Simulation summary

* reaction Ru(CH3NC(CH3)NCH2)(Me-amd)(CO)2* → Ru(Me-amd)(CO)2* + CH3NC(CH3)NCH2* on Ru(10-15), Me-amd: N,N'-dimethylacetamidinate: rev-vdW-DF2 (remark: further bonds break past the saddle) length of the breaking Ru-N bond in the transition state 2.28 Å, transition-state imaginary-mode wavenumber with immobile slab atoms, sign dropped 55 cm^-1, q_ads(TS), net Bader charge -1.38 e, ZPE correction to the forward barrier 0.00 eV